| formula | symmetry | method | result | expt. |
|---|---|---|---|---|
| matlockite-type BaBrF | - | r2SCAN meta-GGA | calculated density 5.13 g cm⁻³; energy relative to competing phases -66 meV atom⁻¹; energy of cohesion 4.86 eV/atom | density 4.96 g/cm³ (tetragonal) |
| Co3Ga | P63/mmc | r2SCAN meta-GGA | calculated density 8.99 g cm⁻³; energy relative to competing phases 82 meV atom⁻¹; energy of cohesion 4.27 eV/atom; density of states at the Fermi level 1.18 per eV per atom | - |
| orthorhombic ZrTa2C2 | Immm, orthorhombic | r2SCAN meta-GGA | calculated density 11.36 g cm⁻³; energy relative to competing phases 51 meV atom⁻¹; energy of cohesion 8.10 eV/atom; density of states at the Fermi level 0.29 per eV per atom | - |
| MgZn3Se4 | I-42m | r2SCAN meta-GGA | calculated density 4.72 g cm⁻³; energy relative to competing phases 11 meV atom⁻¹; energy of cohesion 3.02 eV/atom | - |
| cubic Mg4Te3Se | P-43m, cubic | r²SCAN+rVV10 | calculated density 3.70 g cm⁻³; energy relative to competing phases 20 meV atom⁻¹; energy of cohesion 3.30 eV/atom | - |
| monoclinic Ag2HgGeTe2S2 | C2, monoclinic | r2SCAN meta-GGA | calculated density 6.10 g cm⁻³; energy relative to competing phases 54 meV atom⁻¹; energy of cohesion 2.75 eV/atom | - |
| monoclinic KHgSbS3 | C2/c, monoclinic | r2SCAN meta-GGA | calculated density 4.58 g cm⁻³; energy relative to competing phases 4 meV atom⁻¹; energy of cohesion 2.78 eV/atom | - |
| low-temperature V3O5 | - | r²SCAN+U | calculated density 4.69 g cm⁻³; energy relative to competing phases -10 meV atom⁻¹ | density 4.72 g/cm³ (low-temperature phase, 298 K, calculated from X-ray cell) |
| TcSi | P213 | r2SCAN meta-GGA | calculated density 7.83 g cm⁻³; energy relative to competing phases -18 meV atom⁻¹; energy of cohesion 5.98 eV/atom; density of states at the Fermi level 0.68 per eV per atom | density 7.848 g/cm³ (X-ray) |
| rhombohedral HgGaSbTe | R3m, rhombohedral | r²SCAN+rVV10 | calculated density 6.88 g cm⁻³; energy relative to competing phases 29 meV atom⁻¹; energy of cohesion 2.45 eV/atom; density of states at the Fermi level 0.00 per eV per atom | - |
| rhombohedral KDyS2 | R-3m, rhombohedral | r2SCAN meta-GGA | calculated density 4.28 g cm⁻³; energy relative to competing phases -209 meV atom⁻¹ | - |
| Ca2SiO4 | P-3m1 | r2SCAN meta-GGA | calculated density 2.93 g cm⁻³; energy relative to competing phases 103 meV atom⁻¹; energy of cohesion 6.11 eV/atom | density 2.96 g/cm³ (α, 1773 K, X-ray powder diffraction) |
| trigonal Ta3W2Os | P-3m1, trigonal | r2SCAN meta-GGA | calculated density 18.50 g cm⁻³; energy relative to competing phases 4 meV atom⁻¹; energy of cohesion 8.23 eV/atom; density of states at the Fermi level 0.38 per eV per atom | - |
| rhombohedral Mg3NiO4 | R-3m, rhombohedral | r2SCAN meta-GGA | calculated density 4.40 g cm⁻³; energy relative to competing phases 19 meV atom⁻¹; energy of cohesion 5.16 eV/atom | - |
| perovskite NaSbO3 | Pnma | r2SCAN meta-GGA | calculated density 5.67 g cm⁻³; energy relative to competing phases 49 meV atom⁻¹; energy of cohesion 4.17 eV/atom | NaSbO3 (R-3): density 4.8 g/cm³ (powder, commercial grade, about 95% pure) |
| cubic Ge3Te4 | Fd-3m, cubic | r²SCAN+rVV10 | calculated density 5.71 g cm⁻³; energy relative to competing phases 117 meV atom⁻¹; energy of cohesion 3.11 eV/atom; density of states at the Fermi level 0.29 per eV per atom | - |
| tetragonal Zr2Be2Tl | P4/mbm, tetragonal | r2SCAN meta-GGA | calculated density 8.01 g cm⁻³; energy relative to competing phases 37 meV atom⁻¹; energy of cohesion 4.45 eV/atom; density of states at the Fermi level 0.38 per eV per atom | - |
| tetragonal TiTaMo | I4mm, tetragonal | r2SCAN meta-GGA | calculated density 10.75 g cm⁻³; energy relative to competing phases 65 meV atom⁻¹; energy of cohesion 6.13 eV/atom; density of states at the Fermi level 1.37 per eV per atom | - |
| monoclinic ZrTi5N4 | C2/m, monoclinic | r2SCAN meta-GGA | calculated density 5.39 g cm⁻³; energy relative to competing phases 85 meV atom⁻¹; energy of cohesion 6.41 eV/atom; density of states at the Fermi level 0.50 per eV per atom | - |
| C15 Laves phase TaV2 | - | r²SCAN+rVV10 | calculated density 10.58 g cm⁻³; energy relative to competing phases 14 meV atom⁻¹; energy of cohesion 6.19 eV/atom; density of states at the Fermi level 1.70 per eV per atom | - |
| orthorhombic Ag2S3 | Fdd2, orthorhombic | r2SCAN meta-GGA | calculated density 4.39 g cm⁻³; energy relative to competing phases 85 meV atom⁻¹; energy of cohesion 2.92 eV/atom | - |
| trigonal CsCu3O2 | P-3m1, trigonal | r²SCAN+U | calculated density 4.71 g cm⁻³; energy relative to competing phases -25 meV atom⁻¹ | - |
| tetragonal Mn8Rh | I4/mmm, tetragonal | r2SCAN meta-GGA | calculated density 7.07 g cm⁻³; energy relative to competing phases 25 meV atom⁻¹; energy of cohesion 3.60 eV/atom; density of states at the Fermi level 0.45 per eV per atom | - |
| hexagonal Ba3Te2O9 | P63/mmc, hexagonal | r2SCAN meta-GGA | calculated density 6.27 g cm⁻³; energy relative to competing phases -13 meV atom⁻¹; energy of cohesion 4.74 eV/atom | - |